Simulation summary

compound & case & method & remark & result \\
\hline
acetic acid adsorbed on GaN(0001), with NH2 on three in four of the top Ga atoms and NH3 on the rest & coverage 0.95 per nm², intact & r2SCAN+rVV10 & the slab has an unscreened polarization field; at best metastable, as a reacted form is lower in r2SCAN+rVV10 & total Bader charge summed over the adsorbate atoms, net of nuclear charge -0.08 e; vacuum level shift ΔE$_{vac}$ due to adsorption -0.06 eV \\
CCH2CH2C adsorbed on Ru(0001) & - & rev-vdW-DF2 & - & q$_{Bader}$(ads) -0.80 e; ΔWF on adsorption, 1.02 nm² per adsorbate -0.55 eV; maximum harmonic vibrational wavenumber of the adsorbate 2962 cm⁻¹ \\
adsorbed HCOOH on a bare α-MoO$_{3}$ (010) surface & adsorbed as the whole molecule, 0.77 per square nanometre & r2SCAN+rVV10 & - & total Bader charge summed over the adsorbate atoms, net of nuclear charge 0.01 e; vacuum level shift ΔE$_{vac}$ due to adsorption -0.33 eV \\
Si-terminated HfSi(210) (lattice constants b < c < a) with adsorbed CH$_{3}$CHCHC & - & rev-vdW-DF2 & - & q$_{Bader}$(ads) -1.56 e; ΔWF on adsorption, 1.07 nm² per adsorbate -0.15 eV; maximum harmonic vibrational wavenumber of the adsorbate 3010 cm⁻¹ \\
Cp adsorbed on Ir(111) precovered with 5.8 O per nm² & 1.03 nm² cell & rev-vdW-DF2 & - & q$_{Bader}$(ads) 0.05 e; Δφ on adsorption -1.04 eV; maximum harmonic vibrational wavenumber of the adsorbate 3113 cm⁻¹ \\
CO2 adsorbed on hydroxylated rutile SnO2(110), with 4.7 terminal OH and 4.7 bridging OH per nm² & coverage 0.78 per nm², intact & r2SCAN+rVV10 & - & total Bader charge summed over the adsorbate atoms, net of nuclear charge -0.02 e; vacuum level shift ΔE$_{vac}$ due to adsorption 0.01 eV \\
acetone adsorbed on bare W(110) & adsorbed as the whole molecule, 0.88 per square nanometre & r2SCAN+rVV10 & - & total Bader charge summed over the adsorbate atoms, net of nuclear charge -0.99 e; ΔΦ -0.65 eV \\
clean p(2×2) Si(100) with tilted (buckled) surface dimers and adsorbed Si$_{2}$Cl$_{6}$ & adsorbed as the whole molecule, 0.85 per square nanometre & r2SCAN+rVV10 & at best metastable, as a reacted form is lower in r2SCAN+rVV10 & total Bader charge summed over the adsorbate atoms, net of nuclear charge -0.83 e; vacuum level shift ΔE$_{vac}$ due to adsorption 0.28 eV \\
surface-bound CH$_{3}$CC on aluminum-terminated Al$_{3}$Ta(110) & - & rev-vdW-DF2 & - & q$_{Bader}$(ads) -1.84 e; ΔWF on adsorption, 1.4 nm² per adsorbate -0.24 eV; maximum harmonic vibrational wavenumber of the adsorbate 3015 cm⁻¹ \\
SiH2CH3 adsorbed on Ni/Si-terminated NiSi(111) & - & rev-vdW-DF2 & - & q$_{Bader}$(ads) 0.13 e; ΔWF on adsorption, 1.16 nm² per adsorbate -0.18 eV; maximum harmonic vibrational wavenumber of the adsorbate 3014 cm⁻¹ \\
NH$_{2}$ on the Ti-ended clean TiN(111) slab & adsorbed as the whole molecule, 1.08 per square nanometre & r2SCAN+rVV10 & the slab's magnetism is unchecked; the slab's magnetism is probably much exaggerated & total Bader charge summed over the adsorbate atoms, net of nuclear charge -0.75 e; ΔΦ -0.37 eV; adsorbate spin magnetic moment from Hirshfeld partitioning (absolute value) 0.09 Bohr magnetons \\
HCOOH adsorbed on Mo(110) precovered with 7.1 F per nm² & 1.12 nm² cell & rev-vdW-DF2 & the layer rearranges into a higher form than its reference, and a lower one may exist & q$_{Bader}$(ads) -0.86 e; Δφ on adsorption -0.58 eV; maximum harmonic vibrational wavenumber of the adsorbate 3484 cm⁻¹ \\
surface-bound Si$_{2}$ on silicon-terminated Mo$_{3}$Si(110) & - & rev-vdW-DF2 & - & q$_{Bader}$(ads) -0.27 e; ΔWF on adsorption, 1.35 nm² per adsorbate 0.05 eV; maximum harmonic vibrational wavenumber of the adsorbate 306 cm⁻¹ \\
SiF$_{4}$ adsorbed on the chlorine-terminated Si$_{0.5}$Ge$_{0.5}$(100) surface with a (2×1) dimer reconstruction and a single Cl on each dimer atom & adsorbed as the whole molecule, 0.82 per square nanometre & r2SCAN+rVV10 & one random arrangement of the alloy & total Bader charge summed over the adsorbate atoms, net of nuclear charge -0.02 e; vacuum level shift ΔE$_{vac}$ due to adsorption 0.05 eV \\
CH$_{3}$CH(CH$_{2}$)NCHCNCCH$_{2}$ on Ni-terminated δ-Ni$_{2}$Si(100), indexed with b < a < c & - & rev-vdW-DF2 & - & q$_{Bader}$(ads) -0.81 e; ΔWF on adsorption, 1.05 nm² per adsorbate -0.57 eV; maximum harmonic vibrational wavenumber of the adsorbate 3091 cm⁻¹ \\
SiH$_{2}$N(C(CH$_{3}$)(NCH(CH$_{3}$)$_{2}$))(CH(CH$_{3}$)$_{2}$)(ads) on CoSi(100) with Co/Si surface termination & - & rev-vdW-DF2 & - & q$_{Bader}$(ads) -0.17 e; ΔWF on adsorption, 1.56 nm² per adsorbate -0.98 eV; maximum harmonic vibrational wavenumber of the adsorbate 3125 cm⁻¹ \\
Ta(HCl)(NH$_{2}$) adsorbed on the N-terminated (10-11) surface of ε-TaN & - & rev-vdW-DF2 & some starts fell apart, so it may be short-lived & q$_{Bader}$(ads) 0.71 e; ΔWF on adsorption, 1.12 nm² per adsorbate -1.07 eV; maximum harmonic vibrational wavenumber of the adsorbate 3430 cm⁻¹ \\
NH$_{3}$ on Pt(111) precovered with 0.25 ML O in fcc sites, (2×2) cell & adsorbed as the whole molecule, 0.94 per square nanometre & r2SCAN+rVV10 & - & total Bader charge summed over the adsorbate atoms, net of nuclear charge 0.28 e; ΔΦ -0.98 eV \\
surface-bound SiBrI$_{2}$ on silicon-terminated NbSi$_{2}$(10-12) & - & rev-vdW-DF2 & - & q$_{Bader}$(ads) -0.45 e; ΔWF on adsorption, 1.53 nm² per adsorbate 0.10 eV; maximum harmonic vibrational wavenumber of the adsorbate 383 cm⁻¹ \\
acetylacetone (enol) adsorbed on amorphous Al2O3 with 7.2 OH per nm² & adsorbed as the whole molecule, 0.90 per square nanometre & r2SCAN+rVV10 & one small patch, and a learned potential made the glass; the surface is metastable, as it has a lower form & total Bader charge summed over the adsorbate atoms, net of nuclear charge -0.01 e; vacuum level shift ΔE$_{vac}$ due to adsorption -0.79 eV \\
MoH$_{2}$/MoSi$_{2}$(110) (tetragonal phase, Mo/Si-terminated) & - & rev-vdW-DF2 & - & q$_{Bader}$(ads) -0.69 e; ΔWF on adsorption, 1.25 nm² per adsorbate -0.20 eV; maximum harmonic vibrational wavenumber of the adsorbate 1306 cm⁻¹ \\
HF on the bare InP(110) surface & adsorbed as the whole molecule, 0.68 per square nanometre & r2SCAN+rVV10 & - & total Bader charge summed over the adsorbate atoms, net of nuclear charge -0.10 e; vacuum level shift ΔE$_{vac}$ due to adsorption 0.05 eV \\
atomic chlorine on the cobalt (0001) surface with all fcc hollow sites occupied by hydrogen & areal density of adsorbates: 1.19 nm⁻² & r2SCAN+rVV10 & - & total Bader charge summed over the adsorbate atoms, net of nuclear charge -0.54 e; ΔΦ 0.22 eV; adsorbate spin magnetic moment from Hirshfeld partitioning (absolute value) 0.14 Bohr magnetons \\
CH3C(CH)NC(CH3)(O)O adsorbed on Cu(111) & - & rev-vdW-DF2 & - & q$_{Bader}$(ads) -1.64 e; ΔWF on adsorption, 0.9 nm² per adsorbate -0.62 eV; maximum harmonic vibrational wavenumber of the adsorbate 3065 cm⁻¹ \\